At the r2SCAN level, BaRu₂BGe₂ [#123] shows a formation energy of -0.45 eV per atom.

According to r2SCAN, LaAuGa₂ [#166] has a lowest optical phonon at the zone centre (negative if imaginary) of 72.15 cm⁻¹, a resistivity from phonons at 300 K (in the basal plane) of 22.98 μΩ cm, a resistivity from phonons at 300 K (along c) of 41.22 μΩ cm, an electron-phonon coupling constant λ of 0.467 and an electrons' mean free path at 300 K of 6.306 nm.